DFT results

According to r2SCAN+rVV10, the band of the bend of OH bonded to Ru (mixed with the torsion of OH bonded to Si; one mode per cell) at the reacting site after the step O-Ru(C5H5)(CO)2* + H2O → O-Ru(OH)(CO)2* + CpH (earlier: RuCpEt(CO)2 binds at O-H and loses Et as C2H6) on low-cristobalite SiO₂(101) (single-silanol coverage: 4.9 nm⁻²) (1.6 nm² supercell) (remark: not checked against measurements; the product may have lower forms) has an infrared intensity (per cell, field normal to the surface) of 8.0 km/mol.